Crystal  Symmetry  Case  Theory  Remark  Formation energy [eV]
SnCs2I6 double perovskite  -  Vac(Sn)[0], supercell size: 36 atoms, reference: pure elements  SevenNet-0 (machine-learned potential)  -  4.00
hexagonal MoTaS2Te2  P-6m2  Vac(Te)[0], supercell size: 24 atoms, reference: pure elements  DFT (LDA)  doubtful: it includes the strain energy of another functional's geometry  0.91